DFT results

- C28H36O2S4Si2 (space group P-1): r2SCAN+rVV10 DOS effective mass m_d* of the conduction band 2.9 m_0, N_c at 300 K 1.3e+20 cm^-3, ΔE to next CB 1.73 eV, hole effective mass 0.61 m_0, density-of-states mass m_d* for holes 3.1 m_0, effective density of states in the valence band at 300 K 1.4e+20 cm^-3
- La7Cu3 (space group P63mc): r2SCAN heat of formation -0.1 eV/atom
- Yb(OH)2Cl (space group Pnma): r2SCAN+rVV10 heat of formation -2.2 eV/atom
- Sr2Zn5In (space group Cmcm): r2SCAN Im ε_inter at ħω = 0.5 eV 107, Im ε_inter at ħω = 0.75 eV 63, Im ε_inter at ħω = 1 eV 46, Im ε_inter at ħω = 1.25 eV 27, Im ε_inter at ħω = 1.5 eV 19, Im ε_inter at ħω = 2 eV 17
- Ni3Pt (space group P63/mmc): r2SCAN net spin moment 0.7 μB per atom [lab value: Ni0.75Pt0.25 (alloy): saturation moment per atom = 0.44 μB]
- Ta2Se8I (space group I422): r2SCAN+rVV10 bulk modulus 28 GPa
- InSbO4 (space group P21/c): HSE06 calculated energy gap 2.9 eV
- ZnGeSe2 (space group P3m1): r2SCAN+rVV10 elastic tensor component C11 104 GPa, elastic tensor component C12 37.5 GPa, elastic tensor component C13 31.0 GPa, elastic tensor component C33 71.6 GPa, elastic tensor component C44 24.8 GPa, elastic tensor component C14 11.1 GPa
- PtCuAg2 (space group P4mm): r2SCAN average QTAIM charge of Pt -0.39 e, average QTAIM charge of Cu 0.28 e, average QTAIM charge of Ag 0.06 e
- orthorhombic Li2NiO2: r2SCAN+U m_h* (∥ a) 2.0 m_0, hole effective mass along the c axis 2.2 m_0, hole eff. mass (b direction) 25 m_0
- Pt6Cu5Al (space group Cmmm): r2SCAN G 70.1 GPa, modulus of elasticity 190 GPa, Poisson ratio (ν) 0.35, ρ 15.5 g/cm^3, bulk modulus under hydrostatic loading 214 GPa, universal anisotropic index 1.5
- Y6Si2Bi (space group Immm): r2SCAN electron occupation of the 4d subshell per yttrium atom 2.1, yttrium 4d band centre (filled states only, Fermi level at zero) -1.63 eV, electron occupation of the 3p subshell per silicon atom 3.1, silicon 3p band centre (filled states only, Fermi level at zero) -2.71 eV, electron occupation of the 6s subshell per bismuth atom 1.6, bismuth 6s band centre (filled states only, Fermi level at zero) -11.56 eV